First-principles data

## monoclinic NaLu(CO3)2 [C2/c]
r²SCAN results
average Bader volume per Na atom: 8.8 Å3
average Bader volume per Lu atom: 12.1 Å3
average Bader volume per C atom: 3.2 Å3
average Bader volume per O atom: 15.6 Å3

## orthorhombic Ag3GeF6 [Pnnm]
r²SCAN results
average Bader volume per Ag atom: 19.0 Å3
average Bader volume per Ge atom: 5.5 Å3
average Bader volume per F atom: 12.4 Å3

## orthorhombic Y5PdSb2 [Pnma]
r²SCAN+rVV10 results
average Bader volume per Y atom: 19.2 Å3
average Bader volume per Pd atom: 37.9 Å3
average Bader volume per Sb atom: 41.4 Å3

## hexagonal La3SnN [P63/mmc]
r²SCAN+rVV10 results
average Bader volume per La atom: 24.7 Å3
average Bader volume per Sn atom: 44.6 Å3
average Bader volume per N atom: 13.9 Å3

## hexagonal La3RhSn5 [P-62m]
r²SCAN results
average Bader volume per La atom: 24.5 Å3
average Bader volume per Rh atom: 22.2 Å3
average Bader volume per Sn atom: 30.4 Å3

## CaAu8In3 [R3m]
r²SCAN results
average Bader volume per Ca atom: 13.6 Å3
average Bader volume per Au atom: 21.0 Å3
average Bader volume per In atom: 21.3 Å3

## ScHfInAl [P4mm]
r²SCAN results
average Bader volume per Sc atom: 13.4 Å3
average Bader volume per Hf atom: 18.5 Å3
average Bader volume per In atom: 26.6 Å3
average Bader volume per Al atom: 22.8 Å3

## B2 LaAs
r²SCAN+rVV10 results
average Bader volume per La atom: 22.2 Å3
average Bader volume per As atom: 29.5 Å3

## orthorhombic Rh2TaIn [Pmmm]
r²SCAN results
average Bader volume per Rh atom: 17.9 Å3
average Bader volume per Ta atom: 13.3 Å3
average Bader volume per In atom: 15.7 Å3

## Sc4ZrPt5 [P4/mmm]
r²SCAN results
average Bader volume per Sc atom: 10.1 Å3
average Bader volume per Zr atom: 13.3 Å3
average Bader volume per Pt atom: 25.1 Å3

## monoclinic Y2CuAgSn2 [Pm]
r²SCAN results
average Bader volume per Y atom: 16.6 Å3
average Bader volume per Cu atom: 19.7 Å3
average Bader volume per Ag atom: 24.7 Å3
average Bader volume per Sn atom: 32.5 Å3

## tetragonal La2Ir3PtSb4 [P-4m2]
r²SCAN results
average Bader volume per La atom: 22.2 Å3
average Bader volume per Ir atom: 24.0 Å3
average Bader volume per Pt atom: 23.1 Å3
average Bader volume per Sb atom: 20.6 Å3

## orthorhombic Nb11Co4Ir9 [Cmmm]
r²SCAN results
average Bader volume per Nb atom: 12.5 Å3
average Bader volume per Co atom: 12.5 Å3
average Bader volume per Ir atom: 19.6 Å3

## monoclinic Na2P2S6 [P21/m]
r²SCAN results
average Bader volume per Na atom: 10.2 Å3
average Bader volume per P atom: 10.3 Å3
average Bader volume per S atom: 33.3 Å3

## Rb2ClF6 [I4/mmm]
r²SCAN results
average Bader volume per Rb atom: 25.1 Å3
average Bader volume per Cl atom: 10.1 Å3
average Bader volume per F atom: 16.0 Å3

## monoclinic La3AcRu [C2/m]
r²SCAN results
average Bader volume per La atom: 35.1 Å3
average Bader volume per Ac atom: 42.8 Å3
average Bader volume per Ru atom: 31.5 Å3

## hexagonal NaNbS2 [P63/mmc]
r²SCAN results
average Bader volume per Na atom: 8.7 Å3
average Bader volume per Nb atom: 13.8 Å3
average Bader volume per S atom: 24.5 Å3

## cubic LuMgAu2 [Fm-3m]
r²SCAN results
average Bader volume per Lu atom: 14.0 Å3
average Bader volume per Mg atom: 6.2 Å3
average Bader volume per Au atom: 29.1 Å3

## orthorhombic Y3Zn2Al3 [Cmcm]
r²SCAN results
average Bader volume per Y atom: 17.7 Å3
average Bader volume per Zn atom: 25.4 Å3
average Bader volume per Al atom: 22.9 Å3

## orthorhombic KGe3AsP2 [Pmc21]
r²SCAN+rVV10 results
average Bader volume per K atom: 23.0 Å3
average Bader volume per Ge atom: 21.3 Å3
average Bader volume per As atom: 28.9 Å3
average Bader volume per P atom: 30.8 Å3

## orthorhombic Ag2V3SeS6 [Amm2]
r²SCAN results
average Bader volume per Ag atom: 20.3 Å3
average Bader volume per V atom: 9.1 Å3
average Bader volume per Se atom: 25.2 Å3
average Bader volume per S atom: 19.8 Å3

## tetragonal LaMg8 [I4/mmm]
r²SCAN results
average Bader volume per La atom: 32.1 Å3
average Bader volume per Mg atom: 23.9 Å3

## tetragonal Ta4W3Mn [P4/mmm]
r²SCAN results
average Bader volume per Ta atom: 14.8 Å3
average Bader volume per W atom: 18.7 Å3
average Bader volume per Mn atom: 14.5 Å3

## monoclinic Fr4AmO4 [C2/m]
r²SCAN+rVV10 results
average Bader volume per Fr atom: 37.7 Å3
average Bader volume per Am atom: 17.1 Å3
average Bader volume per O atom: 15.9 Å3